{"compound": "GaN(0001), with H on three in four of the top Ga atoms", "system": "recoil ejection of GaH from the surface, recoil: 9.915 eV to whole GaH, direction: outward normal, Ga-N bonds to surface: 3, depth of group's Ga below highest atom: 1.55 Å, cell: 1.05 nm², temperature: 0 K, one trajectory", "method": "r2SCAN molecular dynamics", "magnetic moment within the GaH's atomic spheres (at 10.3 fs) [μB]": 0.00, "magnetic moment within the GaH's atomic spheres (at 22.3 fs) [μB]": 0.00, "magnetic moment within the GaH's atomic spheres (at 35.8 fs) [μB]": 0.00, "magnetic moment within the GaH's atomic spheres (at 58.3 fs) [μB]": 0.40, "magnetic moment within the GaH's atomic spheres (at 97.3 fs) [μB]": 0.30}
{"compound": "the gas-phase protolysis Rh(EtCp)(CO)2 + HBr → RhBr(CO)2 + EtCpH", "system": "EtCpH: 1-ethylcyclopentadiene", "method": "ωB97X-D3(BJ)", "reaction entropy at 298 K and 1 bar [J/(mol K)]": 44.7, "zero-point contribution to the reaction enthalpy [kJ/mol]": 8.9}
{"compound": "product complex of the gas-phase reaction Hf(CH3O)(MeCp)2(CH3) + SiH(NH2)3 → HfH(CH3O)(MeCp)(CH3) + Si(NH2)3(cyclo[C(CH3)CHCHCHCH])", "system": "singlet; second reactant: a molecular model of a hydride on nitride; surface modeled: silicon nitride", "method": "ωB97M-V//ωB97X-D3(BJ)", "remark": "not checked against measurements", "enthalpy at 298 K relative to the separated reactants [kJ/mol]": 70.9}
{"compound": "amorphous In-Ga-Zn-O (In:Ga:Zn = 1:4:1)", "system": "O atom (bonded to 1 In and 2 Ga; 3.93 Å from the defect) at interstitial H (charge -1; as a hydroxyl; nearest metals Ga at 2.5 Å, Ga at 2.6 Å, In at 2.8 Å, Ga at 2.8 Å and Ga at 3.6 Å)", "method": "HSE06 on r2SCAN geometries", "remark": "such values missed their lab check; a learned potential made the glass; metals trap two of the electrons, and in HSE06 such forms are almost never as stable as charge +1", "quadrupole coupling C_Q of ¹⁷O [MHz]": 3.60}